First-principles data

At the transition-state theory on HSE06-D3(BJ)//r2SCAN+rVV10 with a ωB97M-V cluster correction level, the reaction Si2Cl6(g) → Si2Cl5* + Cl* (dissociative adsorption) at two bonded surface atoms (bare Si and bare Si) on silicon (110) passivated with hydrogen except at the sites involved (periodic cell with a 1.25 nm² cross section) (remark: r2SCAN+rVV10 missed its lab check on barriers) shows a log10 of the first-order rate constant in s⁻¹ for barrier crossing from the adsorbed state at 800 °C of 10.3 and a log10 of the first-order rate constant in s⁻¹ for barrier crossing from the adsorbed state at 1000 °C of 10.6.
At the r2SCAN+rVV10//rev-vdW-DF2 level, SiH on the (110) surface of tungsten (remark: the same calculation in rev-vdW-DF2 missed its lab check) shows a formation energy relative to SiH4(g) and H2(g) of -1.90 eV.
According to harmonic transition-state theory on rev-vdW-DF2, AlH2(acac)* → AlH2* + acac* on Cu(111) (acac: acetylacetonate) (remark: this method missed its lab check on barriers; only an estimate, as no saddle converged; further bonds break past the saddle) has a log10 kf(200 °C) in s⁻¹ of -7.9, a log10 kf(300 °C) in s⁻¹ of -4.1, a log10 kf(400 °C) in s⁻¹ of -1.5, a log10 of the site-normalized backward rate constant in s⁻¹ at unit coverages, 300 °C of 11.7 and a log10 of the reactive uptake coefficient per gas-surface collision at T = 300 °C of -9.8.
At the r²SCAN level, a Mg–B defect pair (MgSi–BSi) in quartz (silica) (space group P3221) (charge -1, C1 symmetry, local vibrational mode: the 3rd highest of 4, in a phonon gap) shows a fractional contribution to the kinetic energy of the mode from one oxygen atom located 1.37 Å from the defect boron of 0.25, a mode kinetic energy fraction on the larger contributor of 2 nearby Si atoms of 0.23, a KE(defect B)/KE(mode) of 0.18, a kinetic energy distribution (KED) fraction for the more strongly contributing of 2 O atoms located 1.36 Å from the defect B of 0.11, a mode kinetic energy fraction on the smaller contributor of 2 nearby Si atoms of 0.11 and a fraction of the mode's kinetic energy on an O atom 1.36 Å from the defect's B (smaller fraction of 2 such atoms) of 0.05.